Calculated properties

[HSE06 ΔSCF on r2SCAN geometries] diamond cubic Si, As–Sn complex (As_Si–Sn_Si), charge +1, atom: Sn with 3 Si at 2.53 Å and 1 As at 2.61 Å, part of the defect (remark: such values missed their lab check, which had only other elements; one k-point can split like atoms by about 0.3 eV): Sn 3d XPS chemical shift vs. Sn on the Si site (q = 0) = 0.71 eV
[HSE06 ΔSCF on r2SCAN geometries] InGaZnO4 (space group P2/m), N–Sn complex (N_O–Sn_In), Ga and Zn ordered in rows, charge 0, on the O site with 1 Ga at 1.94 Å and 3 In at 2.21 to 2.23 Å and the In site with 6 O at 2.17 to 2.23 Å, atom: Sn with 1 N at 2.09 Å and 5 O at 2.11 to 2.17 Å, part of the defect (remark: such values missed their lab check, which had only other elements): Sn 3d XPS chemical shift vs. Sn on the Ga site (q = +1) = -1.04 eV
[PBEsol ΔSCF on r2SCAN geometries] monoclinic HfO2 (space group P2_1/c), Sn–vacancy complex (Sn_Hf–V_O), charge +2, on the O site with 3 Hf at 2.04 to 2.14 Å, atom: Sn with 6 O at 2.02 to 2.15 Å, part of the defect (remark: such values missed their lab check, which had only other elements): Sn 3d XPS chemical shift vs. Sn on the Hf site (q = 0) = 0.61 eV
[r2SCAN ΔSCF] alpha-SnO, vacancy–vacancy complex (V_O–V_Sn), charge 0, atom: Sn with 4 O at 2.09 to 2.32 Å, 3.8 Å from the defect (remark: such values missed their lab check, which had only other elements): Sn 3d binding energy shift with respect to the pristine bulk = -0.23 eV, initial-state Sn 3d binding-energy shift with respect to the pristine crystal = -0.25 eV, core-hole screening component of the tin 3d XPS chemical shift vs. the defect-free crystal = 0.02 eV